First-principles data

threefold-coordinated oxygen vacancy adjacent to Sc in HfO₂ at Δμ(O) = −1 eV by VASP (HSE06 single points, Freysoldt) -> depth of the first electron 1.75 eV, relaxation energy of the first electron 1.19 eV, correlation energy U 0.645 eV, binding energy 0.917 eV
threefold-coordinated oxygen vacancy adjacent to Sc in ZrO₂ at Δμ(O) = −3.5 eV by VASP (HSE06 single points, Freysoldt) -> depth of the first electron 1.35 eV, optical depth of the first electron 2.37 eV, correlation energy U 0.598 eV, binding energy 0.784 eV